Simulation summary

Q: What does rev-vdW-DF2 give for Bi at the Se site of monolayer SnSe in its puckered, phosphorene-type phase (free-standing) (remark: a carrier spreads over the cell; such values missed their lab check)?
A: The transition level above valence band (0/-1) is 0.40 eV, the transition level below conduction band (0/-1) is 0.61 eV and the transition level relative to the vacuum level (0/-1) is -4.14 eV.

Q: What does r²SCAN give for titanium at the (112̄1)[11̄00] symmetric tilt grain boundary in hcp ruthenium (lowest-energy site, one solute atom per 0.84 nm²)?
A: The shortest Ti-Ru distance from the solute is 2.55 Å, the Bader charge of the Ti solute is 1.45 e and the Voronoi volume of the Ti solute is 14.0 Å³.

Q: What does HSE06 on r²SCAN geometries give for an O atom (bonded to 3 In and 1 Ga; 3.47 Å from the defect) at an O vacancy (charge +2; the missing O was bonded to 2 In and 2 Zn; nearest metals Zn at 2.3 Å, In at 2.5 Å, Zn at 2.6 Å, In at 3.1 Å and In at 3.3 Å) in In-Ga-Zn oxide (amorphous, 4:2:3 metal atomic ratio) (remark: such values missed their lab check; a learned potential made the glass)?
A: The quadrupole coupling C_Q of ¹⁷O is -3.32 MHz.

Task: estimate the transition-state theory on r²SCAN+rVV10 result for a H adatom on bare AlN(101̄0) (remark: this method missed its lab check on barriers; the prefactor is assumed, and may be tenfold off).
Answer: rate per path of hopping in the second easiest direction (25 °C) 1.1e-15 s⁻¹, rate per path of hopping in the second easiest direction (100 °C) 5.3e-10 s⁻¹, rate per path of hopping in the second easiest direction (250 °C) 0.0017 s⁻¹ and rate per path of hopping in the second easiest direction (400 °C) 7.2 s⁻¹

Task: estimate the ωB97M-V//ωB97X-D3(BJ) result for the gas-phase ion-pair formation e⁻ + Ni(CO)3(py) → Ni(CO)2(py)⁻ + CO⁺ + e⁻ (py: pyridine) (remark: not checked against measurements).
Answer: thermochemical threshold energy at 0 K 14.62 eV

Q: What does r²SCAN+rVV10 give for the etch step (*Ge)2(*SiH)GeF + HF(g) → (*Ge)2GeF2 + *SiH2 (HF breaking the Ge-Si dimer bond) on 2×1-reconstructed Si₀.₅Ge₀.₅(100) surface, one H per dimer atom (periodic surface cell, 1.22 nm² in area) (remark: one random arrangement of the alloy)?
A: The length of the new Ge-F bond in the product is 1.74 Å and the length of the new Si-H bond in the product is 1.48 Å.

Q: What does transition-state theory on ωB97M-V//r²SCAN+rVV10 give for the reaction O-H* + Hf(NMe2)4 → O-Hf(NMe2)3* + HNMe2 (Hf(NMe2)4 = tetrakis(dimethylamido)hafnium) at a full inhibitor layer of trichloro(propyl)silane (bound by Si(nPr)Cl3 + H* → SiC3H7Cl2* + HCl; 2.5 per nm²) on amorphous HfO₂ film surface with an areal OH density of 6.7/nm² (1.19 nm² slab cell, gas phase at 10 Pa) (remark: not checked against measurements; a higher saddle may lie on the way; a surface atom is drawn up, over an unknown barrier; an unconfirmed saddle; one patch of a glass that a learned potential made; with estimated vibrations)?
A: The Arrhenius activation energy of the reaction from the adsorbed state (250 °C) is 1.74 eV, the log10 of the rate constant of the reaction from the adsorbed state in s⁻¹ (250 °C) is -8.2 and the log10 of the reaction probability per collision (250 °C) is -18.1.

Q: What does HSE06 on r²SCAN geometries give for an O atom (bonded to 3 In and 1 Zn at 1.97 to 2.37 Å) in In-Ga-Zn oxide (amorphous, 2:1:1 metal atomic ratio) (sample 3, generated by quenching, no defect introduced) (remark: such values missed their lab check; a learned potential made the glass)?
A: The quadrupole coupling C_Q of ¹⁷O is 2.60 MHz.